Computed values

Calculations on a thin film exposing the (001) face of Nb-Rh compound NbRh (≈11 Å thick, Nb → V substitution at the outermost Nb sites) with optB86b-vdW+SOC yield a magnetic moment per atom of 0.28 μB per atom.
With r2SCAN+rVV10, we obtain for the Co-Pt-Cu compound Co2Pt3Cu7 (#65) a magnetic moment per atom of 0.40 μB per atom.
With DFT-r2SCAN, we obtain for a free-standing 2D crystal of manganese tin selenide MnSnSe4 (#12) (2-layer stack) a magnetic moment per atom of 0.50 μB per atom.
Calculations on the vanadium rhodium arsenide VRhAs (#62) with HSE12s yield a magnetic moment per atom of 0.85 μB per atom.
With DFT-PBEsol, we obtain for the Ru-Ir-Rh-Co compound Ru2IrRhCo3 (#6) a magnetic moment per atom of 0.74 μB per atom.
Calculations on the (110) surface of Fe-Zn compound FeZn2 (#139) (9.1 Å slab) with DFT-r2SCAN yield a magnetic moment per atom of 0.89 μB per atom.
With BEEF-vdW, we obtain for the W-Mo-Co compound W2Mo2Co (#1) a magnetic moment per atom of 0.36 μB per atom.
Calculations on the (110) surface of Sc-Ir-In compound Sc5IrIn4 (#123) (8.9 Å slab) with DFT-HSE06 (remark: doubtful: a missing or small moment may come from starting with too little spin, or none) yield a magnetic moment per atom of 0.03 μB per atom.
With r2SCAN+rVV10, we obtain for the (001) surface of MnCu2Zn6 (C2/m) (11.3 Å film) (remark: not the ground state) a magnetic moment per atom of 0.41 μB per atom.
Calculations on the (110) surface of Pt-Ni compound Pt3Ni (#47) (6.6 Å slab) with DFT-PBEsol yield a magnetic moment per atom of 0.44 μB per atom.
Calculations on a thin film exposing the (11-20) face of gadolinium copper oxide GdCuO2 (thickness: approx. 7 Å, indexing: ordered cell) with DFT-r2SCAN yield a magnetic moment per atom of 1.75 μB per atom.
With optPBE-vdW, we obtain for the (110) surface of Pt-Ni compound PtNi5 (#123) (7.3 Å slab) a magnetic moment per atom of 0.58 μB per atom.
Calculations on NaCl-type UBi with DFT-HSE06 yield a magnetic moment per atom of 1.50 μB per atom.
With DFT-PBEsol, we obtain for the (110) surface of Co-Pt-Ni compound CoPt2Ni (#123) (3.8 Å slab) a magnetic moment per atom of 0.92 μB per atom.
With BEEF-vdW, we obtain for the Mn-Ru-In-Sn compound Mn3RuIn4Sn4 (#75) a magnetic moment per atom of 0.66 μB per atom.
With DFT-PBEsol, we obtain for the barium erbium nickel oxide BaEr2NiO5 (#71) a magnetic moment per atom of 0.79 μB per atom.